A H_i-Mg_Sc pair in bixbyite scandium sesquioxide (C1 geometry, q = 0) was studied in r2SCAN, where its length of the defect's H-O bond equals 1.011 Å, its H...O separation between the hydrogen of the defect and the closest acceptor it points towards equals 1.606 Å, its length of the defect's Mg-H bond equals 2.028 Å and its net integrated spin magnetization equals 0 μB.
Reacted acetone (turned into C4H9O (with CH3 from the slab, on Si)) on amorphous SiO2 with 2.1 OSiMe3 and 2.1 OH per nm² (coverage 0.69 per nm²) was studied in r2SCAN on r2SCAN+rVV10 geometries (remark: one small patch, and a learned potential made the glass; the surface is metastable, as it has a lower form; other products may be lower), where its ΔE_vac relative to the adsorbate-free surface equals 0.01 eV.
Within detailed balance with unit sticking on r2SCAN+rVV10//rev-vdW-DF2, AlH2(Me-amd) adsorbed on the Ni(111) surface (Me-amd: N,N'-dimethylacetamidinate) (remark: the same calculation in rev-vdW-DF2 missed its lab check on binding energies; some starts fell apart, so it may be short-lived) is found to have a log10(kd/s⁻¹) for desorption at 300 °C of -1.3 and a log10(kd/s⁻¹) for desorption at 400 °C of 1.7.
Within binary-encounter-Bethe (BEB) theory on G0W0 levels//ωB97X-D3(BJ), gaseous GaClI2 (name: chlorodiiodogallium) (remark: not checked against measurements) is found to have a total EI cross section (12 eV) of 1.20 Å², a total EI cross section (15 eV) of 4.21 Å², a total EI cross section (20 eV) of 8.47 Å², a total EI cross section (30 eV) of 13.4 Å², a total EI cross section (50 eV) of 16.4 Å² and a total EI cross section (70 eV) of 16.5 Å².
An ordered monolayer of the phosphonic acid C4H11O3P (R-PO(OH)2 → RPO3H* + ½ H2, R = butyl) on bare NiAl(110) (3.46 molecules per nm², 2 per cell) was studied in optB88-vdW on rev-vdW-DF2 geometries (remark: not checked against measurements; noisy by about 0.05 eV), where its φ (uncoated substrate) equals 4.89 eV.
monolayer ZrSSe on monolayer PtSe2, Se-Zr-S from the bottom, in the stacking halfway between AbC AcB and AbC BaC (stacking written from the bottom layer up, anion sites capitalized, lattice mismatch fully accommodated by strain) was studied in LDA (remark: not checked against measurements; rough, as the gap is nearly or fully closed), where its relative energy ΔE (reference: AbC AcB stacking) equals 6.57 meV per unit cell, its interlayer distance between facing atomic planes equals 2.965 Å and its electrostatic potential of the top vacuum region relative to the bottom one equals 34.5 mV.
Within r2SCAN+rVV10, NH2/NH-terminated β-Si3N4(10-10) (4.5/4.5 per nm²) after swapping 4.5 NH2 per nm² for Br (simulation cell with a 1.32 nm² cross-section parallel to the surface) (remark: from a provisional projection) is found to have an initial-state average ICOHP of the back bonds to N left unbroken, for surface Si that gains 1 added Br neighbours of -8.15 eV and a ⟨ICOHP⟩ of intact Si–N backbonds, after modification, surface Si with 1 added Br of -8.10 eV.
Within ωB97M-V/SMD//B3LYP-D4 with no outer waters, the aqueous-phase reaction [Ru(C2H7NO)(H2O)4]²⁺ + C2H7NO → [Ru(C2H7NO)2(H2O)2]²⁺ + 2 H2O (ligand, in any protonation state: ethanolamine) (remark: this method missed its lab check; the method's mean absolute error on like measurements is 9.3 log units) is found to have a log₁₀ K_bind (25 °C) of 11.4 and a ΔG°_rxn(25 °C) of -65.3 kJ/mol.
Hf solute at the Σ9(221)[1-10] STGB in fcc Cu (one solute per 0.77 nm² of boundary area) was studied in RPBE (remark: only its sign in r2SCAN was checked against measurements), where its Rice-Wang strengthening energy per solute atom (positive = strengthening, negative = embrittling), solute in its most stable site on either fracture surface equals 0.12 eV.
Within LAK on r2SCAN geometries, ZnTe (space group F-43m) doped with 2.8×10²⁰ cm⁻³ In occupying 1.56% of the Zn sublattice (periodically arranged neutral impurities, cell dimensions from r2SCAN+rVV10 for the undoped crystal, no spin-orbit interaction) (remark: not checked against measurements) is found to have a mean energy of the minority-spin In s level in the conduction band (above the valence band edge) of 2.42 eV, a bottom of the minority-spin In s level in the conduction band (above the valence band edge) of 2.31 eV, a top of the minority-spin In s level in the conduction band (above the valence band edge) of 2.48 eV, a filling of the minority-spin In s level in the conduction band of 0.0 % and a share on In of the minority-spin In s level in the conduction band of 33 %.
Sn randomly substituted for Al in cubic Al (aluminium) [Fm-3m, #225] (N_defects/N_sites = 12.0/100) was studied in PBEsol, where its typical spacing from one tin atom to the closest other tin atom equals 3.13 Å, its typical distance d(Sn–Al) to the closest Al atom equals 2.91 Å and its typical spacing from one aluminum atom to the closest other aluminum atom equals 2.79 Å.
Within r2SCAN, an O atom (bonded to 1 In and 2 Ga; to 2 In and 2 Ga without the defect; 3.35 Å from the defect) at an O vacancy with one H 2.6 Å away (charge -1; as H on metal; the missing O was bonded to 3 In and 1 Ga; the metals nearest to the vacant site are In at 1.7 Å, Ga at 2.2 Å, In at 2.2 Å, Ga at 2.5 Å and Ga at 3.5 Å) in amorphous In-Ga oxide (In:Ga = 2:1) (remark: not checked against measurements; a learned potential made the glass; metals trap two of the electrons, and in HSE06 such forms are almost never as stable as charge +1; without the cell's charged background, about 0.2 eV higher per unit of positive charge; with the core hole its sign may differ) is found to have an initial-state chemical shift of the O 1s binding energy from its mean in the defect-free film of 0.03 eV and an initial-state O 1s core-level shift (CLS) from the same atom's binding energy in the pristine structure of -0.46 eV.
The band of the antisymmetric deformation of CH3 bonded to Si (6 modes per cell) at the reacting site after the step S-H* + SiMe3(NMe2) → S-SiMe3* + HNMe2 on Ge(100)-(2×1), with one SH and one H on each dimer, and every SH on the same side of the row (1.3 nm² cell) was studied in rev-vdW-DF2 (remark: the product may have lower forms), where its mean harmonic wavenumber weighted by IR intensity equals 1395 1/cm.
The Er_Al defect in cubic ordered AlSb0.75As0.25 [P-43m, #215] (ordered alloy) was studied in HSE06, where its distance between Er and its nearest neighbor As in the 0 charge state equals 2.75 Å and its displacement of Er from the lattice site in charge state 0 equals 0.20 Å.
La on Zr's site next to Ti on Zr's site in monoclinic ZrO2 [P21/c] (charge -2, spin 1/2, about C1 symmetry, nucleus: Zr with 7 O at 2.05 to 2.32 Å, 3.55 Å from the atom with the most spin) was studied in DD-PBE0 on HSE06 geometries (remark: not checked against measurements), where its CQ(⁹¹Zr) equals -30.9 MHz.
The O atom (of those within 4 Å) whose 1s level changes most at an O vacancy holding two H (charge 0) in amorphous ternary oxide containing indium and zinc in a mole ratio of 1 to 3 was studied in LAK ΔSCF on r2SCAN geometries (remark: not checked against measurements; a learned potential made the glass; some sites include a lasting rearrangement of the glass), where its mean O 1s core-level binding-energy shift over 7 sites (relative to the O mean in the defect-free film) equals -0.35 eV, its lowest O 1s core-level shift among 7 sites, relative to the mean O 1s binding energy of the defect-free film equals -1.00 eV, its XPS binding-energy shift of O 1s from the oxygen average in the defect-free film (highest value among 7 sites) equals 0.07 eV and its 1-sigma scatter of the oxygen 1s core-electron binding energy shift (ΔCEBE) across 7 sites equals 0.36 eV.
Within r2SCAN, a Ga atom (bonded to 4 O; 2.21 Å from the defect) at an O vacancy with one H 2.0 Å away (charge -1; as H on metal; the missing O was bonded to 3 Ga; the metals nearest to the vacant site are Ga at 1.2 Å, Ga at 1.5 Å, Ga at 2.9 Å, Ga at 3.3 Å and Ga at 3.5 Å) in amorphous ternary oxide containing gallium and zinc in a mole ratio of 5 to 1 (remark: not checked against measurements; a learned potential made the glass; metals trap two of the electrons; includes a lasting rearrangement of the glass; without the cell's charged background, about 0.2 eV higher per unit of positive charge; with the core hole its sign may differ) is found to have an initial-state chemical shift of the Ga 1s binding energy from its mean in the defect-free film of 0.35 eV and an initial-state Ga 1s core-level shift (CLS) from the same atom's binding energy in the pristine structure of 0.64 eV.
gaseous SbH2(tBu) (name: (tert-butyl)dihydridoantimony) was studied in G0W0@ωB97X-D3(BJ)//ωB97X-D3(BJ) (remark: not checked against measurements), where its BE of occupied level 2 (levels counted from the highest, degeneracies grouped) equals 10.3 eV, its BE of occupied level 3 (levels counted from the highest, degeneracies grouped) equals 11.7 eV, its BE of occupied level 4 (levels counted from the highest, degeneracies grouped) equals 12.0 eV, its BE of occupied level 5 (levels counted from the highest, degeneracies grouped) equals 13.3 eV, its BE of occupied level 6 (levels counted from the highest, degeneracies grouped) equals 13.9 eV and its BE of occupied level 7 (levels counted from the highest, degeneracies grouped) equals 15.2 eV.
A Zr_Hf-Ca_Hf pair in monoclinic hafnium(IV) oxide [P21/c, #14] (charge -1, spin 1/2, about C1 symmetry, nucleus: Zr with 7 O at 1.95 to 2.30 Å, part of the defect, 3.83 Å from the atom with the most spin) was studied in HSE06 (remark: this charge is never the stable one; the isotropic part is numerically unsure by about 3 MHz; the isotropic part lacks core polarization), where its a_iso(⁹¹Zr) equals 0.11 MHz.
Within harmonic transition-state theory on optB88-vdW//rev-vdW-DF2, c-[CCCHCH2CHCCHCH]* → CCHCH2CHCCHCHC* on Pt(111) (remark: the same calculation in rev-vdW-DF2 missed its lab check on barriers) is found to have a log10 of the rate constant of the forward reaction in s⁻¹ at 200 °C of 3.2, a log10 of the rate constant of the forward reaction in s⁻¹ at 300 °C of 5.0, a log10 of the rate constant of the forward reaction in s⁻¹ at 400 °C of 6.3 and a base-10 logarithm of the reverse reaction rate constant in s⁻¹ at 300 °C of -1.8.
Within LDA on r2SCAN+rVV10 geometries, a short-circuited TaC(111)/Ga0.67Sc0.33N(0001)/TaC(111) capacitor with a wurtzite film and C-terminated electrodes (tFE = 8 cation layers, ordered alloy (minority-cation zigzag chains), B1-TaC strained to match the FE, single domain, abrupt electrode/FE interfaces) (remark: the same calculation in HSE06 missed its lab check) is found to have an electron injection barrier at the electrode from which the polarization points away of 1.65 eV, an EC − EF at the interface that the polarisation points towards of 1.91 eV, a hole injection barrier at the electrode from which the polarization points away of 1.46 eV and a depth of the valence-band maximum below the electrode Fermi level (P toward the interface) of 1.20 eV.
The reaction Si-O + CH3OH → Si-OCH3 + H-O of one molecule with one Si-O bond in borophosphosilicate glass with three B and two P to 14 Si (modelled as Si28B6P4O75) (at one 1.6 Å bond picked as typical, with the attacked Si bonded to 4 O, and the leaving O to 2 Si at an angle of 138° to the bond) was studied in PBE0-D3(BJ) on r2SCAN+rVV10 geometries (remark: the glass is a bond-switching model; a higher saddle may lie on the way), where its computed band gap Eg at Γ for the transition structure equals 7.55 eV.
Within r2SCAN+rVV10 with HSE06 band edges, the Ag_i defect in CdTe (cadmium(II) telluride) (each chemical potential set to the energy per atom of the pure element) (remark: a lower state may be missing; not checked against measurements) is found to have a defect formation enthalpy with the Fermi energy at midgap of 0.69 eV and a stable charge state q at midgap EF of 1 e.
Within r2SCAN, an O atom (bonded to 3 In; 3.66 Å from the defect) at an O vacancy (charge 0; the missing O was bonded to 3 In; nearest metals In at 1.9 Å, In at 2.0 Å, In at 2.3 Å, In at 2.5 Å and In at 3.4 Å) in amorphous In2O3 (remark: such values missed their lab check; a learned potential made the glass; it may ionize in a larger cell; includes a lasting rearrangement of the glass) is found to have a C_Q (e²qQ/h) of ¹⁷O of 2.63 MHz and a quadrupolar asymmetry of 0.49.
Within harmonic transition-state theory on optB88-vdW//rev-vdW-DF2, SiF3I* → SiF2I* + F* on Co/Si-terminated CoSi2(110) (remark: the same calculation in rev-vdW-DF2 missed its lab check on barriers; the path may rise further; only an estimate, as no saddle converged) is found to have a log10 of the rate constant of the forward reaction in s⁻¹ at 200 °C of 8.7, a log10 of the rate constant of the forward reaction in s⁻¹ at 300 °C of 9.2, a log10 of the rate constant of the forward reaction in s⁻¹ at 400 °C of 9.7, a lg(k_rev/s⁻¹) at 300 °C, site-normalised, unit coverages of 2.4 and a log10 of the reaction probability per gas-surface collision at 300 °C of -2.2.
Within r2SCAN, an Y_Zr-C_O pair in ordered Hf0.5Zr0.5O2 [Pc, #7] (ferroelectric orthorhombic phase with alternating (001) planes of Hf and Zr, q = -1, at the O site neighboring 2 Hf at 2.13–2.25 Å and 2 Zr at 2.13–2.26 Å) (remark: such values missed their lab check, which had only other elements) is found to have a Hf 4f XPS binding energy shift from the pristine host (initial-state approximation, one atom 2.6 Å away from the defect center) of -0.86 eV, a Zr 3d XPS binding energy shift from the pristine host (initial-state approximation, one atom 2.6 Å away from the defect center) of -0.96 eV, a Hf 4f XPS binding energy shift from the pristine host (initial-state approximation, one atom 2.9 Å away from the defect center) of -0.44 eV and a Hf 4f XPS binding energy shift from the pristine host (initial-state approximation, one atom 5.0 Å away from the defect center) of 0.45 eV.
The reaction Bi(CH3)3(g) → Bi(CH3)2* + CH3* (dissociative adsorption; Bi(CH3)2 goes to the As atom and CH3 to the In atom) at two bonded surface atoms (bare In and bare As) on clean InAs (110) facet (cell cross-section 1.57 nm² parallel to the surface) was studied in HSE06-D3(BJ)//r2SCAN+rVV10 (remark: not checked against measurements), where its binding energy before reaction (negative if bound) equals -1.10 eV and its ΔE_rxn from the separated reactants to the product equals -1.55 eV.
SiHF2(ads) → SiF2(ads) + H(ads) on the Rh(100) surface was studied in rev-vdW-DF2 (remark: not checked against measurements), where its reaction energy at infinite separation of the adsorbed species equals -1.08 eV.
Within BEEF-vdW on rescaled rev-vdW-DF2 geometries, N diffusing outward at the Mo(100) surface (5.0 N/nm² adlayer (4/cell), weakest-bound atom, 2.15–4.3 Å deep → subsurface ≤ 2.15 Å deep, most stable site of each range, rest on the surface) (remark: not checked against measurements) is found to have an overall ΔE‡ (no ZPE correction) of 1.94 eV.
Ir on C's site in W2C [P-31m] (the lowest of the inequivalent sites, rich limits set by the pure elements or spontaneous vacancies, ignoring other compounds) was studied in r2SCAN (remark: not checked against measurements), where its solution energy of Ir under W-rich conditions, relative to bulk Ir equals 4.33 eV and its solution energy of Ir under C-rich conditions, relative to bulk Ir equals 4.42 eV.
the aqueous cleavage of the Ge-Ge bond of Ge(GeH3)(OH)2-GeH3 (a cluster model of germanium) by F⁻ (no further explicit waters, etchant at 1 mol/L, associative path) was studied in LC-ωPBE-D3(BJ)/SMD//B3LYP-D4 (remark: this method missed its lab check; with so few waters the separated reactants lie too high, so the etchant seems too reactive), where its Gibbs free energy change from the separated reactants to the product complex at 25 °C equals -3.7 kJ/mol.
Within HISS, a F_i-F_i pair in monoclinic InGaZnO4 (indium gallium zinc oxide) [P2/m, #10] (ordered cations, spin moment of 0 μB in the 0 charge state and 1 μB in the -1 charge state, with the 0 state in a metastable geometry) (remark: a lower electronic state was found; it has rearranged away from the named sites; one charge is never the lowest (negative U); one vibration describes it poorly; such values missed their lab check) is found to have a Huang–Rhys S of the final charge state 0 after a vertical transition at the geometry of charge state -1 of 97, an accepting-mode phonon energy ħΩ for charge state 0, along the 0/-1 configuration coordinate of 32 meV and an accepting-mode phonon energy ħΩ for charge state -1, along the 0/-1 configuration coordinate of 51 meV.